First-principles data

| Compound | Space group | Theory | Result |
|---|---|---|---|
| BiSbTeS2 | Pnma | r2SCAN+rVV10 | calculated density 5.81 g/cm^3; ΔE vs. competing phases 42 meV/atom; cohesive energy (E_coh) 3.09 eV atom⁻¹ |
| Ir3Si | I4/mcm | PBEsol | ξ0 (clean limit) 180 nm; λ⟨ω²⟩ 196 meV²; relative width of the superconducting gap distribution on the Fermi surface 45 %; defect-free London length λL 104 nm; electron-phonon-coupling-weighted log-average phonon energy 17.4 meV |
| Cs₃RbKI₅ | R3m | G0W0 from r2SCAN (with r2SCAN's spin-orbit coupling added) | theoretical direct QP gap (G₀W₀+SOC) 6.14 eV; theoretical difference between the direct and fundamental band gaps (G0W0+SOC) 0.00 eV |
| BaPtP | P-6m2 | r²SCAN | √⟨v_F²⟩ 6.77 10⁵ m/s; intermediate plasma frequency ωp normalized to the smallest ωp 5.0 |
| HfBe2 | P6/mmm | r2SCAN, from the optical spectrum | free-carrier plasma energy 5.55 eV |
| Zr₂SiSb₃ | P4̄m2 | r²SCAN | average volume per atom 22.2 Å3/atom |
| CaCdB8O14 | Pm | r²SCAN | net magnetic moment μ 0.00 μB per atom |
| Zn₂NBr | Pna2₁ | r2SCAN with independent particles and HSE06's gap, where absorption reaches 1 per μm | optical absorption edge taken at α = 1 μm⁻¹ 3.51 eV |
| Li₂Mg₂HgCd₅ | P2₁/m | r²SCAN | theoretical energy band gap 0.00 eV |
| LiCd2BrCl4 | R3m | HSE06+D3 | static dielectric constant ε0 7.5 |
| TaNbSe2Br2 | Pmn21 | r²SCAN | highest hole effective mass in any crystal direction 1.35 m_0; energy separation to the next band at the valence band maximum 0.85 eV; smallest splitting between the lowest and next conduction bands near the conduction band minimum 0.00 eV; smallest energy separation to the next band among states near the valence band maximum 0.22 eV; mean intralayer effective mass of holes with the r²SCAN functional 0.63 m_0 |
| TbSc₄S₅ | R3̄m | isotropic Eliashberg theory in r2SCAN | isotropic Eliashberg Tc 7.6 K |
| SrCa7Pd2 | C2/m | r2SCAN, for the best-conducting or the mean polarisation | energy of the first plasmon for the polarisation of highest conductivity or averaged over polarisations 9.13 eV |
| Ca₂HfZrN₄ | R3̄m | r²SCAN | electronic part of the relative permittivity at the r²SCAN level 8.35 |
| KBaCo₂O₄ | I4̄ | r2SCAN+U | lowest q = 0 optical vibrational frequency among the two magnetically ordered states 91 1/cm; zone-center phonon frequency shift due to spin-phonon coupling 77 1/cm |
| W₂O₅Cl₂ | C2/m | r2SCAN+D4 | heat of formation -2.04 eV atom⁻¹ |